[rev-vdW-DF2] α-cristobalite SiO2(101) surface with 4.9 single silanol groups per nm², band of the antisymmetric deformation of CH3 bonded to Si (6 modes per cell) at the reacting site before the step O-SiMe3* + ZnEt2 → O-ZnEt* + SiMe3Et (earlier: SiMe3(NMe2) binds at O-H and loses NMe2 as HNMe2), 1.6 nm² cell (remark: not checked against measurements): IR band intensity per simulation cell (electric field along the surface normal) = 8.7 km/mol
[GGA-PBEsol] Si(100)-(2×1)-H phase with all dimers doubly occupied as H–Si–Si–H, band of the O-C stretch of CH3 bonded to O (mixed with the C-C stretch of CH2 bonded to C and Si; 3 modes per cell) at the reacting site after the step Si-H* + Si(nPr)(OMe)3 → Si-Si(nPr)(OMe)2* + MeOH, 1.2 nm² cell (remark: not checked against measurements; the product may have lower forms): IR band intensity per simulation cell (electric field along the surface normal) = 38 km/mol